First-principles data

Within PBE, CdFeOS (No. 160) (-1.5% uniaxial strain along [0001]) is found to have an average vF of 1.749 10⁵ m/s, a spin polarisation near the Fermi level of -59.24 % and a maximum spin magnetic moment on a single atom of 3.318 Bohr magnetons.
Within PET-OMAD-S (machine-learned potential), Zr4In2BO (P-3m1) is found to have an atomic volume of 18.0 Å³/atom.
Within r²SCAN, SrHf5 (No. 10) (+1.5% uniaxial strain along [010]) is found to have a density of states N(E) averaged over approximately EF ± 0.2 eV of 1.138 states/eV per atom, an E_strain of 1.845 meV atom⁻¹ and a uniaxial tensile stress (negative in compression) of 1.716 GPa.
A 2D form of ReSSe was studied in r²SCAN, where its density of states N(E) averaged over approximately EF ± 0.2 eV equals 0.265 states/eV per atom.
Within MACE-MPA-0+D3(BJ) (machine-learned potential), CsScHf2O6 (No. 38) (remark: without LO-TO splitting) is found to have a highest-frequency Γ mode without LO–TO splitting of 768 cm⁻¹.
Within PBE, CoPd2Pt (No. 8) (on the lattice of CoPd2Ni) is found to have a net spin moment of 0.71 μ_B/atom.
Mg2SO (No. 123) (+1% biaxial strain in the (001) plane, other dimensions held) was studied in HSE06@PBE, where its computed bandgap energy equals 4.51 eV.
HfCoNi2Si4 (No. 6) was studied in PBE, where its atomic volume equals 13.3 Å³/atom.
RbTlTe2 (No. 194) was studied in PBEsol, where its lowest zone-centre optic mode frequency (negative when imaginary) equals 21.30 cm⁻¹.
Co3Si (No. 194) (spins ferromagnetic) was studied in r²SCAN, where its computed bandgap energy equals 0.00 eV. In experiments on Co3Si (phase not stated), the band gap is 0 eV (metallic, no gap).
Within PET-OMat-S (machine-learned potential), MoAg (No. 221) is found to have an atomic volume of 16.6 Å³/atom.
Within PBEsol, MnFe2Co (No. 71) is found to have an atomic volume of 10.8 Å³/atom.
Sn3S2Se4 (No. 12) (C2/m order with 44% unlike pairs) was studied in PET-OMat-S+D3(BJ) (machine-learned potential), where its atomic volume equals 24.8 Å³/atom.
ordered CdSe0.75Te0.25 (No. 8) was studied in PBEsol, where its atomic volume equals 29.7 Å³/atom.
Within PBEsol, Cs2SeBr6 (No. 225) is found to have an atomic volume of 33.9 Å³/atom.
Within PBE, PbCdS2 (No. 156) is found to have a ΔEf of -0.49 eV atom⁻¹.